DFT results

Formula, Symmetry, Theory, Result
MoBiSmO5, "P4/mmm, #123", r2SCAN+rVV10, density 6.79 g/cm³; energy above competing phases 251 meV/atom
CaSiAs2S6, "C2, #5", r2SCAN, density 2.53 g/cm³; energy above competing phases 15 meV/atom; cohesive energy 3.82 eV/atom
GaInS, "P-3m1, #164", r2SCAN+rVV10, density 5.18 g/cm³; energy above competing phases 9 meV/atom; cohesive energy 3.43 eV/atom; states at Fermi level 0.13 per eV per atom
ordered CsGe0.25Si0.75, "P-43n, #218", r2SCAN, density 3.60 g/cm³; energy above competing phases 0 meV/atom; cohesive energy 2.78 eV/atom
HfScSi, "P4/nbm, #125", r2SCAN, density 7.19 g/cm³; energy above competing phases 65 meV/atom; cohesive energy 5.71 eV/atom; states at Fermi level 0.50 per eV per atom
Pt3Ge5, C2/m, r2SCAN, density 10.93 g/cm³; energy above competing phases 44 meV/atom; cohesive energy 4.89 eV/atom; states at Fermi level 0.26 per eV per atom
1T-VS2, P-3m1, r2SCAN+D4, density 3.59 g/cm³; energy above competing phases 30 meV/atom; states at Fermi level 0.14 per eV per atom
Ir2Sc2B, "Cmcm, #63", r2SCAN, density 11.11 g/cm³; energy above competing phases 236 meV/atom; cohesive energy 6.49 eV/atom; states at Fermi level 0.38 per eV per atom
CoPdGa2, Fm-3m, r2SCAN, density 9.37 g/cm³; energy above competing phases 95 meV/atom; cohesive energy 3.95 eV/atom; states at Fermi level 0.28 per eV per atom
MnMo2Hf, "P1, #1", r2SCAN, density 10.26 g/cm³; energy above competing phases 48 meV/atom; cohesive energy 5.30 eV/atom; states at Fermi level 0.55 per eV per atom
GaAuCaO4, "R3m, #160", r2SCAN, density 7.18 g/cm³; energy above competing phases 331 meV/atom; cohesive energy 4.33 eV/atom; states at Fermi level 0.24 per eV per atom
BiAgS, "Pnma, #62", r2SCAN+rVV10, density 6.99 g/cm³; energy above competing phases 175 meV/atom; cohesive energy 3.01 eV/atom